DFT results

| compound | symmetry | theory | direct absorption onset at α = 1 μm⁻¹ [eV] | calculated absorption onset relative to the band gap [eV] | direct absorption onset at α = 10 μm⁻¹ [eV] | direct optical absorption coefficient α at λ = 589 nm [per μm] | photovoltaic efficiency limit of a 0.5 μm film from direct optical transitions [%] |
|---|---|---|---|---|---|---|---|
| MgH₂P₂O₆·4H₂O | P1̄ | r2SCAN+rVV10 shifted to the HSE06 gap | 7.53 | 0.41 | 7.60 | 0.00 | 0.0 |